How well do first-principles methods describe Cs2NaNpCl6 (Fm-3m)?

Formation energy. Measurements give -2217.2 kJ/mol, or -2.298 eV/atom (formation enthalpy, 298.15 K). Calculations give -2.399 eV/atom with r²SCAN+rVV10.